First-principles data

r²SCAN+rVV10 predicts that a t-Hf0.5Zr0.5O2 (100) slab in vacuum (P42/nmc, 8 cation layers) (3 peroxo-type O adatom(s) per 37 Å² surface cell on each side, layer-by-layer Hf/Zr ordering, indices of the 3.6 × 3.6 × 5.2 Å bulk cell) (remark: not checked against measurements; it may have no barrier to the lower form; only metastable) has a deviation of the cation interplanar spacing d_1,2 from its bulk value (planes indexed from the higher-vacuum-level surface) of -7.7 %, a deviation of the cation interplanar spacing d_2,3 from its bulk value (planes indexed from the higher-vacuum-level surface) of 5.3 %, a deviation of the cation interplanar spacing d_3,4 from its bulk value (planes indexed from the higher-vacuum-level surface) of 0.3 %, a deviation of the cation interplanar spacing d_4,5 from its bulk value (planes indexed from the higher-vacuum-level surface) of -1.2 %, a deviation of the cation interplanar spacing d_5,6 from its bulk value (planes indexed from the higher-vacuum-level surface) of 2.2 % and a deviation of the cation interplanar spacing d_6,7 from its bulk value (planes indexed from the higher-vacuum-level surface) of 1.2 %.